{"formula": "SrIrSb", "sg": "C2/m, #12", "xc": "r2SCAN+rVV10", "quadrupole coupling size (Sb) [MHz]": 307, "highest NQR line (Sb) [MHz]": 90.8}